DFT results

| Formula | Space group | Case | Theory | DOS within ~0.4 eV of EF [states/eV per atom] |
|---|---|---|---|---|
| AlB2-type magnesium diboride | - | Ge at the Mg position (GeMg), 1 in 8 | LAK | 0.197 |
| Ba3LaTi4O12 | P4/mmm | neutral O vacancy (site 1 of 3), 40-atom cell | DFT (PBEsol) | 0.289 |